Calculated properties

CsRbH4N2 [Pm] / AFQMC / atomisation energy per atom 2.983 eV/atom
MgCdO2 [R-3m] / AFQMC / atomisation energy per atom 4.141 eV/atom
MgPbF6 [R-3] / AFQMC / atomisation energy per atom 4.019 eV/atom
GaP / AFQMC / atomisation energy per atom 3.762 eV/atom; vs experiment: cohesive energy 3.677 eV per atom (sphalerite, atomization enthalpy at 298 K, emf)
SiI4 [I-42m] / AFQMC / atomisation energy per atom 2.494 eV/atom; vs experiment: SiI4 (Pa-3): cohesive energy 2.18 eV per atom (heats of formation)
SrAg2Se2 [P-3m1] / AFQMC / atomisation energy per atom 3.502 eV/atom
cubic CdSe [F-43m] / AFQMC / atomisation energy per atom 2.588 eV/atom; vs experiment: CdSe (P63mc): cohesive energy 108.8 kcal/mol, or 2.359 eV per atom (atomization energy per formula unit)
PbB2SO2F2 [Cm] / AFQMC / atomisation energy per atom 5.343 eV/atom
B7NAs6 [R3] / AFQMC / atomisation energy per atom 4.733 eV/atom
LiAgMoO4 [I-4] / AFQMC / atomisation energy per atom 4.834 eV/atom
SrMg2H6 [P4/mmm] / AFQMC / atomisation energy per atom 2.513 eV/atom
NaInGeO4 [I-4] / AFQMC / atomisation energy per atom 4.476 eV/atom